Formula & Symmetry & System & Method & Remark & Result \\
\hline
Ca2Pt3InAl4 & P-4m2 & - & rev-vdW-DF2 & doubtful: it includes the strain energy of another functional's geometry & enthalpy of formation -0.82 eV/atom \\
CaMgLa2 & P4mm & neutral La-on-Ca antisite, 32-atom cell, from the pure elements & MACE-MPA-0 (machine-learned potential) & - & E$_f$ 0.01 eV \\